We ran G0W0@HSE06 on AgCoF<sub>3</sub> [R-3] (start: HSE06) and found that its QP energy gap E<sub>g</sub> from HSE06-based G0W0 is 4.38 eV, its smallest same-spin direct gap from G0W0 on top of HSE06 is 4.61 eV, its exchange splitting of the conduction band minimum from G0W0 on top of HSE06 is 0.13 eV and its VBM spin splitting (G0W0, HSE06 starting point) is 0.92 eV.